Computed values

Within HISS, interstitial-type O defect near the interface of a monoclinic ZrO2(001) layer on non-crystalline SiO2 (4.1 Å into the amorphous SiO2 from interface 1, bonded to 2 Si at charge 0, bonded to 2 Si at charge -2) (remark: one site in one model; a metastable level in HSE06; the defect moves or rebonds away from this site; the same calculation in HSE06 missed its lab check) is found to have a transition level above valence band of monoclinic ZrO2 (0/-1) of 4.10 eV.